{"formula": "(110)-oriented 180° domain boundary in polar orthorhombic ZrO₂, space group Pca2_1", "case": "with the tetragonal pattern reversed and the polar layers shifted by half a cell", "xc": "r²SCAN+rVV10", "remark": "not checked against measurements", "theoretical bandgap energy (of a single domain, on the supercell's k-mesh) [eV]": 4.44, "theoretical bandgap energy (with the walls, on the supercell's k-mesh) [eV]": 4.21, "valence band maximum referenced to the monodomain VBM [eV]": 0.17, "change in conduction band minimum from the single-domain value [eV]": -0.06}
{"formula": "interstitial O at the (211) twin boundary in θ-CuAl2", "case": "1.36 solute atoms per nm²", "xc": "r²SCAN", "remark": "not checked against measurements; may include another fault beside the boundary", "lowest segregation energy relative to the same kind of site in bulk CuAl₂ (negative if bound) [eV]": -0.40}
{"formula": "Ir", "sg": "Fm-3m", "case": "free-standing 0.44 nm thick (111) film, 2-monolayer film, J ∥ [10-1], 300 K", "xc": "PBEsol + non-self-consistent spin-orbit coupling on rescaled r²SCAN geometries", "remark": "not checked against measurements", "Sharvin conductance per unit width [G₀/nm]": 11.7, "ballistic conductance per unit area [×10¹⁵ S/m²]": 2.04, "(G_bal/A)/(G_bal/A)_bulk": 1.05, "conductivity relative to bulk at the same constant relaxation time": 0.705}
{"formula": "benzotriazole adsorbed on bare β-Mo2N(001)", "case": "associative (non-dissociative) adsorption at 0.69 nm⁻²", "xc": "r²SCAN+rVV10", "remark": "the surface is metastable, as it has a lower form", "q_ads (Bader, net) [e]": -1.38, "Φ(with adsorbate) − Φ(without adsorbate) [eV]": -0.15}